Calculated properties

* monoclinic Sr2PaVS6 in No. 14: r2SCAN magnetic moment 0.20 μB/atom
* SmDyBr3 in C2/m: r2SCAN+rVV10 electron effective mass 1.70 m_e
* tetragonal MgZrPt2Sb2 in No. 122: r2SCAN shifted to the HSE06 gap+SOC refractive index at 589 nm (across c) 4.73, refractive index at 589 nm (along c) 4.74
* KW2O2Br6 in Immm: HSE06 calculated band gap 0.00 eV